{"compound": "interstitial H in amorphous InGaZnO4", "system": "168-atom sample no. 6", "method": "r2SCAN + transition-state theory", "remark": "a learned potential made the glass; not checked against measurements", "proton-to-deuteron diffusion coefficient ratio at 100 °C": 2.0, "proton-to-deuteron diffusion coefficient ratio at 200 °C": 1.7, "proton-to-deuteron diffusion coefficient ratio at 300 °C": 1.6, "proton-to-deuteron diffusion coefficient ratio at 400 °C": 1.5}